{"formula": "rhombohedral barium aluminum zirconium oxide (BaAl2ZrO6)", "sg": "R-3", "xc": "LDA (VWN)", "calculated energy gap [eV]": 3.85}
{"formula": "monoclinic intermetallic HfTi2Zn2Al2", "sg": "C2/m", "case": "+0.75% biaxial strain in the (001) plane", "xc": "DFT-PBEsol", "calculated energy gap [eV]": 0.00}
{"formula": "monoclinic lutetium zinc platinum oxide (Lu2ZnPtO6)", "sg": "C2/m", "xc": "HSE12s", "calculated energy gap [eV]": 3.94}
{"formula": "cubic intermetallic RuFeCoGa", "sg": "F-43m", "xc": "DFT-PBEsol", "calculated energy gap [eV]": 0.00}